First-principles data

| Compound | Symmetry | Theory | Result |
|---|---|---|---|
| Ba2MgAu7 | P-4m2 | DFT (r2SCAN) | mean Bader basin volume V_Bader of Ba 25.8 Å3; mean Bader basin volume V_Bader of Mg 7.7 Å3; mean Bader basin volume V_Bader of Au 26.3 Å3 |
| SrCu2Zn | R3m, no. 160 | DFT (r2SCAN) | mean Bader basin volume V_Bader of Sr 21.7 Å3; mean Bader basin volume V_Bader of Cu 20.2 Å3; mean Bader basin volume V_Bader of Zn 20.6 Å3 |
| Cu6CoGeS8 | F-43m, no. 216 | DFT (r2SCAN) | mean Bader basin volume V_Bader of Cu 13.0 Å3; mean Bader basin volume V_Bader of Co 11.8 Å3; mean Bader basin volume V_Bader of Ge 13.0 Å3; mean Bader basin volume V_Bader of S 22.3 Å3 |
| Na2SO3 | P-3, no. 147 | DFT (r2SCAN) | mean Bader basin volume V_Bader of Na 8.4 Å3; mean Bader basin volume V_Bader of S 11.9 Å3; mean Bader basin volume V_Bader of O 16.3 Å3 |
| La3IrGa3Sn2 | P-62m | DFT (r2SCAN) | mean Bader basin volume V_Bader of La 23.5 Å3; mean Bader basin volume V_Bader of Ir 25.9 Å3; mean Bader basin volume V_Bader of Ga 20.2 Å3; mean Bader basin volume V_Bader of Sn 33.1 Å3 |
| Ba8Rh3Se | R-3m, no. 166 | r2SCAN+rVV10 | mean Bader basin volume V_Bader of Ba 43.1 Å3; mean Bader basin volume V_Bader of Rh 42.1 Å3; mean Bader basin volume V_Bader of Se 41.5 Å3 |
| Sr2NiAs3 | Fmmm | DFT (r2SCAN) | mean Bader basin volume V_Bader of Sr 19.3 Å3; mean Bader basin volume V_Bader of Ni 18.5 Å3; mean Bader basin volume V_Bader of As 28.7 Å3 |
| Co2F5 | P-1 | r2SCAN+U | mean Bader basin volume V_Bader of Co 8.2 Å3; mean Bader basin volume V_Bader of F 12.9 Å3 |
| CaHfNi2 | P4/mmm | DFT (r2SCAN) | mean Bader basin volume V_Bader of Ca 14.3 Å3; mean Bader basin volume V_Bader of Hf 14.2 Å3; mean Bader basin volume V_Bader of Ni 21.5 Å3 |
| orthorhombic SrBi4Ti4O15 | - | DFT (r2SCAN) | mean Bader basin volume V_Bader of Sr 15.0 Å3; mean Bader basin volume V_Bader of Bi 18.0 Å3; mean Bader basin volume V_Bader of Ti 7.0 Å3; mean Bader basin volume V_Bader of O 12.8 Å3 |
| Fr2(OH)Br | P21/m | r2SCAN+rVV10 | mean Bader basin volume V_Bader of Fr 43.2 Å3; mean Bader basin volume V_Bader of O 20.2 Å3; mean Bader basin volume V_Bader of H 4.4 Å3; mean Bader basin volume V_Bader of Br 44.8 Å3 |
| Li2PaTaO6 | P21/c, no. 14 | DFT (r2SCAN) | mean Bader basin volume V_Bader of Li 3.4 Å3; mean Bader basin volume V_Bader of Pa 15.6 Å3; mean Bader basin volume V_Bader of Ta 9.0 Å3; mean Bader basin volume V_Bader of O 14.6 Å3 |
| La4Sn2N | I4/mmm, no. 139 | DFT (r2SCAN) | mean Bader basin volume V_Bader of La 25.1 Å3; mean Bader basin volume V_Bader of Sn 48.2 Å3; mean Bader basin volume V_Bader of N 15.6 Å3 |
| MnFePd3 | C2/m, no. 12 | DFT (r2SCAN) | mean Bader basin volume V_Bader of Mn 10.9 Å3; mean Bader basin volume V_Bader of Fe 11.3 Å3; mean Bader basin volume V_Bader of Pd 16.6 Å3 |
| LaSiBO5 | P3121 | DFT (r2SCAN) | mean Bader basin volume V_Bader of La 17.9 Å3; mean Bader basin volume V_Bader of Si 2.8 Å3; mean Bader basin volume V_Bader of B 1.1 Å3; mean Bader basin volume V_Bader of O 14.0 Å3 |
| Ca3Pt7Cu2 | R-3m, no. 166 | DFT (r2SCAN) | mean Bader basin volume V_Bader of Ca 13.0 Å3; mean Bader basin volume V_Bader of Pt 21.3 Å3; mean Bader basin volume V_Bader of Cu 12.7 Å3 |
| NiPtAu | I4mm | DFT (r2SCAN) | mean Bader basin volume V_Bader of Ni 10.1 Å3; mean Bader basin volume V_Bader of Pt 16.7 Å3; mean Bader basin volume V_Bader of Au 16.9 Å3 |
| La3NiCu | C2/m, no. 12 | DFT (r2SCAN) | mean Bader basin volume V_Bader of La 28.6 Å3; mean Bader basin volume V_Bader of Ni 23.7 Å3; mean Bader basin volume V_Bader of Cu 25.8 Å3 |
| Pd3PtZn4 | Pmmm, no. 47 | DFT (r2SCAN) | mean Bader basin volume V_Bader of Pd 16.6 Å3; mean Bader basin volume V_Bader of Pt 18.8 Å3; mean Bader basin volume V_Bader of Zn 10.8 Å3 |
| K4UNb3O12 | Im-3m, no. 229 | r2SCAN+U | mean Bader basin volume V_Bader of K 16.3 Å3; mean Bader basin volume V_Bader of U 14.6 Å3; mean Bader basin volume V_Bader of Nb 9.1 Å3; mean Bader basin volume V_Bader of O 13.7 Å3 |
| Hf2MoC3 | P-3m1, no. 164 | DFT (r2SCAN) | mean Bader basin volume V_Bader of Hf 10.7 Å3; mean Bader basin volume V_Bader of Mo 11.7 Å3; mean Bader basin volume V_Bader of C 12.3 Å3 |
| ZrPdAs | P-62m, no. 189 | DFT (r2SCAN) | mean Bader basin volume V_Bader of Zr 14.5 Å3; mean Bader basin volume V_Bader of Pd 18.0 Å3; mean Bader basin volume V_Bader of As 19.3 Å3 |
| La5Cu4As4O4Cl2 | I4/mmm, no. 139 | DFT (r2SCAN) | mean Bader basin volume V_Bader of La 19.7 Å3; mean Bader basin volume V_Bader of Cu 13.8 Å3; mean Bader basin volume V_Bader of As 23.4 Å3; mean Bader basin volume V_Bader of O 13.1 Å3; mean Bader basin volume V_Bader of Cl 26.9 Å3 |
| TlMnNpCl6 | P-31c, no. 163 | r2SCAN+U | mean Bader basin volume V_Bader of Tl 34.3 Å3; mean Bader basin volume V_Bader of Mn 11.4 Å3; mean Bader basin volume V_Bader of Np 21.6 Å3; mean Bader basin volume V_Bader of Cl 34.4 Å3 |